Calculated properties

We ran HSE06-D3(BJ)//r2SCAN+rVV10 on the reaction Mo(C6H6)* + H2 → MoH(C6H6)* + H* (with that H on an atom that held the fragment, with further changes of bonds) on amorphous Si3N4 with 4.3 NH2 and 4.3 NH per nm², carrying the product of Mo(C6H6)2 → Mo(C6H6)* + C6H6 (1.16 nm² cell) (remark: not checked against measurements; a lower path may exist; its edge-sharing tetrahedra may be unusually reactive; one patch of a glass that a learned potential made; the precursor's own reaction is doubtful; the slab has a lower form) and found that its apparent activation energy relative to the separated reactants is 1.39 eV.